Simulation summary

solid C11H23ClGeN2 (SMILES CC(C)[N]1C(C(C)(C)C)=[N+](C(C)C)[Ge-]1[Cl]), molecular solid with C2/c symmetry, 4-formula-unit primitive cell, idealized ordered version of a disordered crystal
functional: rev-vdW-DF2
mean bond length ⟨d(Ge–Cl)⟩: 2.309 Å
mean bond length ⟨d(Ge–N)⟩: 2.017 Å
shortest intermolecular d(Ge···H): 3.19 Å
shortest intermolecular d(Cl···H): 2.82 Å
intermolecular d_min(H···H): 2.25 Å

wurtzite gallium nitride, F_N–Li_Ga, most stable geometry for each charge state
functional: HSE06
remark: not checked against measurements
lowest principal elastic dipole moment at charge +1 and EF = Ev (positive sign: defect expands the lattice): 3.7 eV
second-largest principal value of the elastic dipole tensor Pij at q = +1 with the Fermi level at the valence band edge (positive sign for expansion): 8.9 eV
maximum eigenvalue of the elastic dipole tensor Pij for q = +1 and EF = E_VBM (positive = expansive): 10.1 eV

adsorbed HI on a fluorinated monoclinic HfO2 (-111) surface carrying 18.3 F atoms per nm², not dissociated, surface concentration 0.76E14 cm-2
functional: rev-vdW-DF2//r2SCAN+rVV10
remark: not checked against measurements; the surface is metastable, as it has a lower form; a bond of the surface opens
adsorption energy E_ads (negative = exothermic): -0.29 eV

TiN(001)/a-HfO2/TiN(001) stack with 5.2 × 10¹⁴ cm⁻² of additional O, IF2
functional: PBEsol
remark: one small model of the interface; the same calculation in HSE06 failed its lab check on electron barriers
p-type Schottky barrier height (Fermi level to oxide VBM): 1.59 eV

gaseous CF2BrI, name: bromodifluoroiodomethane
functional: ωB97M-V without VV10//ωB97X-D3(BJ)
remark: not checked against measurements
static isotropic electronic polarizability α_iso: 10.6 Å^3

threefold-coordinated Si atom with one dangling bond and three O neighbours, near the interface between SiO2 and Si0.75Ge0.25(001) strained to the Si lattice, 3.6 Å into the amorphous SiO2 from interface 2, total charge 0, reaction: Si• + H2 → Si-H + H
functional: HISS
remark: one path at one site in one model; the same calculation in HSE06 missed its lab check
EIS − E(DB⁰) − E(H2, gas): 0.00 eV
energy at the top of the minimum-energy path relative to the unreacted neutral dangling bond and isolated H2: 0.48 eV
reaction energy for infinitely separated reactants and products: 0.22 eV

H–Si(100)(2×1) with one Si–H bond per dimer atom, F atom (bonded to Si of the surface; one of 2 alike) of reacted F2 (split into 2 × F (on Si)), areal coverage of 0.85 per square nanometer
functional: HSE06 ΔSCF on r2SCAN+rVV10 geometries
remark: other products may be lower
F 1s XPS binding energy referred to the vacuum level of the surface before adsorption and calibrated to a single measured peak: 690.61 eV

P21/c monoclinic phase of ZrO2 with La dopants on 12.5% of cation sites and Ta co-dopants on 12.5%, no applied stress, one SQS realization with cell contents Zr24La4Ta4O64
functional: HSE06
remark: not checked against measurements
smallest pseudocubic lattice constant: 5.206 Å
intermediate pseudo-cubic cell parameter: 5.236 Å
longest edge of the pseudocubic cell: 5.408 Å

adsorbate-free Ag(111) surface, ordered monolayer of the thiol C6H6S (R-SH → RS* + ½ H2, R = phenyl), grafting density 4.63 molecules/nm², 2 per simulation cell
functional: rev-vdW-DF2
remark: not checked against measurements
work function Φ of the uncoated substrate: 4.78 eV

tetragonal (P42/nmc) ZrO2 with La on 6.25% of the cation sites, Gd on 6.25% of the cation sites and compensating vacancies on 3.12% of the O sites, stress-free, one quasi-random Zr28La2Gd2O62 cell
functional: r2SCAN+rVV10
remark: not checked against measurements
bulk modulus (Voigt–Reuss–Hill average): 195 GPa
G_VRH: 69 GPa

gaseous PHCl, name: chlorohydridophosphorus
functional: ωB97M-V//ωB97X-D3(BJ)
P 3p AO contribution to the ionized MO (vertical ionization): 81 %
Cl 3p AO contribution to the ionized MO (vertical ionization): 18 %
rms radius of the hole orbital for vertical ionization: 1.6 Å

gas-phase ligand-exchange reaction of WO2Cl2 with SiH3N(CH3)2 to form WO2(N(CH3)2)Cl and SiH3Cl
functional: r2SCAN-D4//ωB97X-D3(BJ)
remark: not checked against measurements
ΔH‡(298 K) relative to separated reactants on the singlet surface: 10.5 kJ/mol

gas-phase ion-pair formation e⁻ + CH2=CMeCOOMe → CH3OCO⁻ + CH3CCH2⁺ + e⁻, parent molecule: methyl methacrylate
functional: r2SCAN-D4//ωB97X-D3(BJ)
remark: not checked against measurements
0 K thermochemical threshold energy: 10.45 eV

TiNiSi-type LaPtSn (Pnma), geometry optimized at the r²SCAN level, axis convention b < a < c
functional: PBEsol + Boltzmann transport with a constant mean free path
remark: not checked against measurements
Δρ⊥/ρ0 (orbital, averaged over three axes, Bλ = 100 T·nm): 2.4 %
Δρ⊥/ρ0 (orbital, averaged over three axes, Bλ = 1000 T·nm): 52 %
orbital Δρ∥/ρ0 averaged over three axes at Bℓ = 100 T·nm: 1.2 %
orbital Δρ∥/ρ0 averaged over three axes at Bℓ = 1000 T·nm: 22 %

the gas-phase dissociation Mo(CO)5(PH3)⁺ → Mo(CO)4(PH3) + CO⁺
functional: ωB97M-V//ωB97X-D3(BJ)
remark: not checked against measurements; far from the other functionals
energy change on dissociation at 0 K: 8.33 eV

Si–O bond cleavage in Si(OSiH3)F2-OSiH3 (SiO2 cluster model) by HF2⁻ and NH4⁺ in aqueous solution, with 3 extra water molecules treated explicitly, 1 mol L⁻¹ preassembled etchant, via an associative pathway
functional: ωB97M-V/SMD//B3LYP-D4
remark: this method missed its lab check
ΔG of the reactant complex vs. separated reactants (25 °C): 20.1 kJ/mol
ΔG_TS1 relative to the sum of the isolated reactants (Si–F bond making, T = 25 °C): 23.8 kJ/mol
relative free energy ΔG of the adduct IM1 at 25 °C (separated reactants taken as zero): 5.9 kJ/mol
TS2 free energy at 25 °C referenced to infinitely separated reactants (Si-F bond forming, 3 H transfers): 27.8 kJ/mol
Gibbs energy ΔG of the 2nd intermediate (addition complex) relative to the infinitely separated reactants at 25 °C: -3.5 kJ/mol
ΔG(TS3, Si–O cleavage) vs. separated reactants at 25 °C: 10.0 kJ/mol

am-InGaZnO4, nearest metal to an H on metal at an O vacancy holding two H (charge +2)
functional: r2SCAN ΔSCF
remark: not checked against measurements; a learned potential made the glass; some sites aren't minima in HSE06
1σ width of the In 3d core-level shift (CLS) distribution for the 4 sites where that species is In: 0.25 eV

Mo(321) slab with a (CH3)3CN adsorbate layer, slab cell with a surface area of 1.11 nm²
functional: r2SCAN+rVV10//rev-vdW-DF2
remark: not checked against measurements
average formation energy per adsorbate at a coverage of 0.9 nm⁻², relative to gas-phase CH4, NH3 and H2: 1.00 eV
average formation energy per adsorbate at a coverage of 1.8 nm⁻², relative to gas-phase CH4, NH3 and H2: 0.98 eV
average formation energy per adsorbate at a coverage of 2.7 nm⁻², relative to gas-phase CH4, NH3 and H2: 1.04 eV
average formation energy per adsorbate at a coverage of 3.6 nm⁻², relative to gas-phase CH4, NH3 and H2: 1.14 eV
average formation energy per adsorbate at a coverage of 4.5 nm⁻², relative to gas-phase CH4, NH3 and H2: 1.72 eV

bare TiN(100), reaction C5H13O2Si* → C3H7* + C2H6O2Si* at a full inhibitor layer of trimethoxy(propyl)silane (bound by Si(nPr)(OMe)3 → SiC5H13O2* + CH3O*; 1.7 per nm²), 1.78 nm² cell
functional: rev-vdW-DF2//r2SCAN+rVV10
remark: r2SCAN+rVV10 missed its lab check on layers' densities and losses; an unconfirmed saddle; the saddle may be that of another motion
kinetic barrier: 1.56 eV

bare alpha-Al2O3 (0001), Cl atom (bonded to Al, and to Al of the surface; one of 3 alike) of intact adsorbed AlCl3, areal coverage of 0.73 per square nanometer
functional: r2SCAN on r2SCAN+rVV10 geometries
ground-state partial charge on Cl from Bader analysis: -0.82 e
Bader charge of Cl with the core hole (hole charge included): -0.01 e
number of electrons gained by the adsorbate on core-hole formation from Bader analysis, which overestimates the charge transfer: 0.17

aqueous cleavage of the Al-O bond of [Al(OH)3-OSi(OH)3]⁻ (a cluster model of a silicate of Al) by H2O2 (keeping its O-O bond), explicit solvation by 3 further H2O, 1 mol dm⁻³ etchant, mechanism in which the metal first coordinates the new ligand
functional: PBE0-D3(BJ)/SMD//B3LYP-D4
remark: this method missed its lab check; in ωB97M-V/SMD it lies below a neighboring minimum, so is no barrier from that side; includes the metal's uptake of water; the metal may hold too few waters; forms with a further bridge, which can be much lower, were left out
ΔG(TS3, Al–O cleavage) vs. separated reactants at 25 °C: 50.3 kJ/mol

aqueous-phase H3O⁺-promoted hydrolysis of the Si–O linkage in a Si(NHSiH3)2(OH)-OSiH3 cluster representing silicon oxynitride, 3 additional explicit H₂O, etchant at 1 mol L⁻¹, associative reaction path
functional: LC-ωPBE-D3(BJ)/SMD//B3LYP-D4
remark: this method missed its lab check; the change with temperature is unreliable
log10 of the pseudo-first-order Eyring rate constant per bond in s⁻¹ at 80 °C and 1 mol/L etchant: 2.2
log10 of the pseudo-first-order Eyring rate constant per bond in s⁻¹ at 160 °C and 1 mol/L etchant: 2.0

wz-ZnO with Ga and compensating vacancies on 4.17% and 2.08% of the cation lattice sites, respectively, no applied stress, one SQS realization with cell contents Zn45Ga2O48
functional: LDA
remark: the same calculation in r2SCAN+rVV10 missed its lab check
optical dielectric constant normal to the c-axis: 4.96
extraordinary component of the high-frequency dielectric tensor, E ∥ c: 5.01

gaseous ClF3⁻, doublet, anion of: chlorine trifluoride
functional: ωB97X-D3(BJ)
stockholder (Hirshfeld) charge on Cl: 0.09 e
lowest Hirshfeld partial charge on any F atom: -0.37 e
highest net charge on an individual fluorine atom from Hirshfeld population analysis: -0.36 e
Hirshfeld spin population ρ_spin(Cl): 0.41
lowest Hirshfeld spin population (Nα − Nβ) on one F atom: 0.03
most positive spin population of an individual fluorine atom from Hirshfeld analysis: 0.54

the gas-phase reaction SiCl3OC(CH3)(CHC(CH3)(O)) → SiCl3OC(CH3)(CHC(CH2)(O)) + H
functional: RPBE//PBE0-D3(BJ)
remark: not checked against measurements
enthalpy change for the reaction at 298 K: 351.7 kJ/mol

missing O atom near the interface of amorphous Al2O3 with amorphous InGaZnO4, distance to interface 2 = 2.0 Å, in a-Al2O3, Al coordination number 2
functional: HSE06
remark: one site in one model
net spin moment of the cell at charge +1: 1 μ_B
d_min(Al–Al) across the vacancy, q = +1: 3.39 Å
Hirshfeld spin moment of the Al atom carrying the most spin, charge state +1: 0.36 μ_B

gas-phase ion-pair formation e⁻ + ZrF(NMe2) → ZrF⁺ + NMe2⁻ + e⁻
functional: PBE0-D3(BJ)//ωB97X-D3(BJ)
remark: not checked against measurements; a ground state's spin is unsure
0 K thermochemical threshold energy: 10.14 eV

the first intermediate in the aqueous cleavage of the Si-O bond of Si(OSiH3)(OH)2-OSiH3 (a cluster model of SiO2) by HF, 4 further explicit waters, etchant at 1 mol/L, associative path; at this point: adduct
functional: ωB97M-V/SMD//B3LYP-D4
Si–O(leaving group) Wiberg bond index: 0.51
net atomic charge of the silicon centre from intrinsic atomic orbitals: 1.91 e
charge of the departing O atom in the intrinsic atomic orbital basis: -0.99 e
WBI(Si–F, new bond): 0.47

W(110) (clean surface), reaction Mo(CO)6 → Mo(CO)5* + CO* at a full inhibitor layer of pyridine (bound by pyridine → C5H4N* + ½ H2; 4.7 per nm²), less one molecule per cell,, in-plane cell area 1.48 nm²
functional: optB88-vdW//r2SCAN+rVV10
remark: not checked against measurements; other bonds change too; the inhibitors move aside, over an unknown barrier
reaction energy from the separated reactants to the adsorbed products: -2.00 eV

Σ99 (557)[1-10] symmetric tilt grain boundary in diamond-cubic C
functional: r2SCAN
remark: not checked against measurements; a lower structure may exist
separation energy per unit area with respect to the crystal's relaxed free surfaces: 7.92 J m-2

non-polar orthorhombic (Pbcn) HfO2 with Al on 18.8% of the cation sites and compensating vacancies on 4.69% of the O sites, stress-free, one quasi-random Hf26Al6O61 cell
functional: r2SCAN
remark: not checked against measurements; the polar phase is strongly distorted
energy relative to the polar orthorhombic Pca2_1 phase: -32.4 meV per formula unit

antipolar orthorhombic Pbca ZrO2 with cation fractions of 6.25% lanthanum and 6.25% niobium, no applied stress, one SQS realization with cell contents Zr28La2Nb2O64
functional: LDA
remark: not checked against measurements
smallest pseudocubic lattice constant: 5.022 Å
intermediate pseudo-cubic cell parameter: 5.062 Å
longest edge of the pseudocubic cell: 5.224 Å